r²SCAN gives an O atom (bonded to 2 In and 1 Ga; 3.98 Å from the defect) at an O vacancy (charge +2; the missing O was bonded to 2 Ga and 1 Zn; nearest metals Ga at 1.9 Å, Zn at 1.9 Å, Ga at 2.0 Å, Zn at 3.2 Å and Zn at 3.3 Å) in amorphous InGaZnO4 generated with a cooling rate of 3 K/ps (remark: such values missed their lab check; a learned potential made the glass) a ¹⁷O QCC (C_Q) of 4.64 MHz and an EFG asymmetry parameter η of 0.77.